DFT results

When SrBiAuSe3 (P21/m) is calculated with r2SCAN+rVV10, the mean atoms-in-molecules (AIM) basin volume for Sr is 18.7 Å^3, the mean atoms-in-molecules (AIM) basin volume for Bi is 23.1 Å^3, the mean atoms-in-molecules (AIM) basin volume for Au is 23.6 Å^3 and the mean atoms-in-molecules (AIM) basin volume for Se is 30.1 Å^3.

We ran DFT-r2SCAN on LiLu(CO3)2 (R-3) and found that its mean atoms-in-molecules (AIM) basin volume for Li is 3.3 Å^3, its mean atoms-in-molecules (AIM) basin volume for Lu is 11.9 Å^3, its mean atoms-in-molecules (AIM) basin volume for C is 3.0 Å^3 and its mean atoms-in-molecules (AIM) basin volume for O is 13.8 Å^3.

When K3CrS3 (C2/m) is calculated with r2SCAN+rVV10, the mean atoms-in-molecules (AIM) basin volume for K is 22.3 Å^3, the mean atoms-in-molecules (AIM) basin volume for Cr is 12.1 Å^3 and the mean atoms-in-molecules (AIM) basin volume for S is 37.9 Å^3.

When SrTcMnP2 (I-4m2) is calculated with DFT-r2SCAN, the mean atoms-in-molecules (AIM) basin volume for Sr is 18.7 Å^3, the mean atoms-in-molecules (AIM) basin volume for Tc is 17.4 Å^3, the mean atoms-in-molecules (AIM) basin volume for Mn is 11.6 Å^3 and the mean atoms-in-molecules (AIM) basin volume for P is 22.7 Å^3.

We ran DFT-r2SCAN on Sr3Rh7Sn2 (R-3m) and found that its mean atoms-in-molecules (AIM) basin volume for Sr is 17.6 Å^3, its mean atoms-in-molecules (AIM) basin volume for Rh is 21.0 Å^3 and its mean atoms-in-molecules (AIM) basin volume for Sn is 17.6 Å^3.

When Ba2OsN4 (P21/m) is calculated with DFT-r2SCAN, the mean atoms-in-molecules (AIM) basin volume for Ba is 25.8 Å^3, the mean atoms-in-molecules (AIM) basin volume for Os is 13.1 Å^3 and the mean atoms-in-molecules (AIM) basin volume for N is 18.7 Å^3.

When Ta2IrS6 (C2/m) is calculated with r2SCAN+rVV10, the mean atoms-in-molecules (AIM) basin volume for Ir is 18.3 Å^3, the mean atoms-in-molecules (AIM) basin volume for Ta is 11.5 Å^3 and the mean atoms-in-molecules (AIM) basin volume for S is 21.9 Å^3.

We ran DFT-r2SCAN on La2NiIr (Amm2) and found that its mean atoms-in-molecules (AIM) basin volume for La is 22.7 Å^3, its mean atoms-in-molecules (AIM) basin volume for Ni is 20.7 Å^3 and its mean atoms-in-molecules (AIM) basin volume for Ir is 27.6 Å^3.

When Na2Cr2SnS6 (C2/m) is calculated with DFT-r2SCAN, the mean atoms-in-molecules (AIM) basin volume for Na is 9.5 Å^3, the mean atoms-in-molecules (AIM) basin volume for Cr is 9.8 Å^3, the mean atoms-in-molecules (AIM) basin volume for Sn is 14.2 Å^3 and the mean atoms-in-molecules (AIM) basin volume for S is 28.3 Å^3.

When TbMn2Si2 (I4/mmm) is calculated with DFT-r2SCAN, the mean atoms-in-molecules (AIM) basin volume for Tb is 16.6 Å^3, the mean atoms-in-molecules (AIM) basin volume for Mn is 13.5 Å^3 and the mean atoms-in-molecules (AIM) basin volume for Si is 19.7 Å^3.

We ran DFT-r2SCAN on Y6GaAs2Se3 (C2/m) and found that its mean atoms-in-molecules (AIM) basin volume for Y is 16.1 Å^3, its mean atoms-in-molecules (AIM) basin volume for Ga is 34.2 Å^3, its mean atoms-in-molecules (AIM) basin volume for As is 33.2 Å^3 and its mean atoms-in-molecules (AIM) basin volume for Se is 32.8 Å^3.

We ran DFT-r2SCAN on Sc2GaSi (P21/m) and found that its mean atoms-in-molecules (AIM) basin volume for Sc is 12.2 Å^3, its mean atoms-in-molecules (AIM) basin volume for Ga is 25.0 Å^3 and its mean atoms-in-molecules (AIM) basin volume for Si is 26.7 Å^3.

When Ca2LaNi2Pt7 (R-3m) is calculated with DFT-r2SCAN, the mean atoms-in-molecules (AIM) basin volume for Ca is 12.8 Å^3, the mean atoms-in-molecules (AIM) basin volume for La is 20.0 Å^3, the mean atoms-in-molecules (AIM) basin volume for Ni is 11.7 Å^3 and the mean atoms-in-molecules (AIM) basin volume for Pt is 20.6 Å^3.

We ran DFT-r2SCAN on Ag2SiS3 (C2/c) and found that its mean atoms-in-molecules (AIM) basin volume for Ag is 22.7 Å^3, its mean atoms-in-molecules (AIM) basin volume for Si is 5.9 Å^3 and its mean atoms-in-molecules (AIM) basin volume for S is 25.7 Å^3.

We ran DFT-r2SCAN on Pd4Ag2Au3 (C2/m) and found that its mean atoms-in-molecules (AIM) basin volume for Pd is 15.6 Å^3, its mean atoms-in-molecules (AIM) basin volume for Ag is 15.1 Å^3 and its mean atoms-in-molecules (AIM) basin volume for Au is 17.8 Å^3.

We ran r2SCAN+rVV10 on K3Y3ZrS8 (R-3m) and found that its mean atoms-in-molecules (AIM) basin volume for K is 21.1 Å^3, its mean atoms-in-molecules (AIM) basin volume for Y is 14.4 Å^3, its mean atoms-in-molecules (AIM) basin volume for Zr is 12.6 Å^3 and its mean atoms-in-molecules (AIM) basin volume for S is 33.4 Å^3.

We ran DFT-r2SCAN on KBa3IrO6 (R-3c) and found that its mean atoms-in-molecules (AIM) basin volume for K is 17.6 Å^3, its mean atoms-in-molecules (AIM) basin volume for Ba is 24.1 Å^3, its mean atoms-in-molecules (AIM) basin volume for Ir is 11.3 Å^3 and its mean atoms-in-molecules (AIM) basin volume for O is 14.2 Å^3.

We ran r2SCAN+rVV10 on CaSbTe2F (P4/nmm) and found that its mean atoms-in-molecules (AIM) basin volume for Ca is 13.4 Å^3, its mean atoms-in-molecules (AIM) basin volume for Sb is 25.7 Å^3, its mean atoms-in-molecules (AIM) basin volume for Te is 40.1 Å^3 and its mean atoms-in-molecules (AIM) basin volume for F is 13.9 Å^3.

We ran DFT-r2SCAN on NaLaNb4O12 (I4/mmm) and found that its mean atoms-in-molecules (AIM) basin volume for Na is 8.5 Å^3, its mean atoms-in-molecules (AIM) basin volume for La is 17.1 Å^3, its mean atoms-in-molecules (AIM) basin volume for Nb is 9.0 Å^3 and its mean atoms-in-molecules (AIM) basin volume for O is 14.7 Å^3.

When ScNiPtIn (F-43m) is calculated with DFT-r2SCAN, the mean atoms-in-molecules (AIM) basin volume for Sc is 10.1 Å^3, the mean atoms-in-molecules (AIM) basin volume for Ni is 15.4 Å^3, the mean atoms-in-molecules (AIM) basin volume for Pt is 23.5 Å^3 and the mean atoms-in-molecules (AIM) basin volume for In is 16.6 Å^3.

When silica (Pnnm) is calculated with DFT-r2SCAN, the mean atoms-in-molecules (AIM) basin volume for Si is 2.7 Å^3 and the mean atoms-in-molecules (AIM) basin volume for O is 18.7 Å^3.

We ran DFT-r2SCAN on Sc5ZrNi6 (Cmmm) and found that its mean atoms-in-molecules (AIM) basin volume for Sc is 10.9 Å^3, its mean atoms-in-molecules (AIM) basin volume for Zr is 14.2 Å^3 and its mean atoms-in-molecules (AIM) basin volume for Ni is 20.1 Å^3.

When SrPdAuAl2 (P4/nmm) is calculated with DFT-r2SCAN, the mean atoms-in-molecules (AIM) basin volume for Sr is 18.5 Å^3, the mean atoms-in-molecules (AIM) basin volume for Pd is 33.6 Å^3, the mean atoms-in-molecules (AIM) basin volume for Au is 29.5 Å^3 and the mean atoms-in-molecules (AIM) basin volume for Al is 11.1 Å^3.

When CoGaCrO4 (P4122) is calculated with r2SCAN+U, the mean atoms-in-molecules (AIM) basin volume for Co is 8.6 Å^3, the mean atoms-in-molecules (AIM) basin volume for Ga is 8.8 Å^3, the mean atoms-in-molecules (AIM) basin volume for Cr is 7.5 Å^3 and the mean atoms-in-molecules (AIM) basin volume for O is 11.7 Å^3.